{"formula": "rhombohedral BaCeO3", "sg": "R-3c", "xc": "HSE06", "calculated minimum vertical gap between the valence and conduction bands [eV]": 4.13, "expt.": "BaCeO3 (perovskite, Pnma): band gap 3.2 eV"}
{"formula": "hexagonal AcIr2P", "sg": "P6_222", "xc": "r²SCAN", "total magnetic moment per atom [μ_B/atom]": 0.00}
{"formula": "ThSiS", "sg": "I4/mmm", "xc": "r2SCAN+rVV10", "crystallographic density Dx [g cm⁻³]": 7.44, "cohesive energy [eV/atom]": 6.30, "N(EF) [per eV per atom]": 0.16, "expt.": "ThSiS (tetragonal, P4/nmm): density 7.37 g/cm³ (powder, experimental density)"}
{"formula": "Ti3SnC2 MAX phase", "sg": "P6_3/mmc", "xc": "r²SCAN", "crystallographic density Dx [g cm⁻³]": 5.97, "decomposition energy (negative if stable) [meV/atom]": -16, "cohesive energy [eV/atom]": 6.32, "N(EF) [per eV per atom]": 0.33, "expt.": "density 5.95 g/cm³ (theoretical density from lattice parameters)"}
{"formula": "tetragonal BaLa3SnSb", "sg": "P4/nmm", "case": "(001) face", "xc": "PBE", "γ_surf [J m-2]": 0.25}
{"formula": "orthorhombic Tl2Cu2SiS4", "sg": "Ibam", "xc": "HSE06", "calculated minimum vertical gap between the valence and conduction bands [eV]": 2.17}
{"formula": "tetragonal PrMg12", "sg": "I4/mmm", "xc": "r²SCAN", "crystallographic density Dx [g cm⁻³]": 2.32, "decomposition energy (negative if stable) [meV/atom]": -5, "N(EF) [per eV per atom]": 0.30}
{"formula": "rhombohedral Th4Ni4Sn4H", "sg": "R3m", "case": "non-spin-polarized", "xc": "r²SCAN", "heat of formation [eV/atom]": -0.65}
{"formula": "SiO2: α-quartz with 2 O added, structure f16abb", "xc": "PBEsol", "net change in energy since the start [eV]": -3.15}
{"formula": "HfO2: polar orthorhombic HfO2 with 1 La, 1 O, 1 Y and 2 H added, and 2 Hf removed, in charge state −2, structure 358611", "xc": "PBEsol", "net change in energy since the start [eV]": -0.61}
{"formula": "hexagonal BaLa2Au3Si3", "sg": "P-6m2", "xc": "PBE", "volume per atom [Å³ per atom]": 24.8}
{"formula": "trigonal ZnInIO6", "sg": "P321", "xc": "r2SCAN+rVV10", "total magnetic moment per atom [μ_B/atom]": 0.00}